Calculated properties

formula; symmetry; functional; magnetic moment [μ_B/atom]
Cr2Ta2O11; R-3m, rhombohedral; r2SCAN+U; 0.00
Ga2BiSb; I-42d, tetragonal; r2SCAN+rVV10; 0.00
Mn6Fe7; I4/mmm, tetragonal; r2SCAN meta-GGA; 0.14
MgZn2-type ScRe2; -; r2SCAN meta-GGA; 0.00
In3SbTe2; P-3m1, trigonal; r2SCAN+rVV10; 0.00
AgMn4Se8; F-43m, cubic; r2SCAN meta-GGA; 1.00
byströmite (MgSb2O6); -; r2SCANh; 0.00
CaMn6SiO12; I41/acd; r2SCAN+U; 1.20